Simulation summary

Pb2FeTaO6 [Fm-3m] (spins ferromagnetic) was studied in GGA-PBEsol, where its calculated bandgap equals 0.00 eV.
Mg4NSbBr2 [I-4m2] was studied in PBE+D3, where its formation energy equals -0.71 eV per atom.